{"formula": "Mo(C₆H₆)₂(a) → Mo(C₆H₆)(a) + C₆H₆(a) on the molybdenum (111) surface", "xc": "harmonic transition-state theory on optB88-vdW//rev-vdW-DF2", "remark": "the same calculation in rev-vdW-DF2 missed its lab check on barriers; the path may rise further; only an estimate, as no saddle converged", "log10 of the forward rate coefficient in s⁻¹ at 200 °C": -2.6, "log10 of the forward rate coefficient in s⁻¹ at 300 °C": 0.1, "log10 of the forward rate coefficient in s⁻¹ at 400 °C": 2.0, "log10 of the backward rate constant in site⁻¹ s⁻¹ at 300 °C and unit coverages": -35.9, "log10 of the reactive sticking probability at 300 °C": -4.2}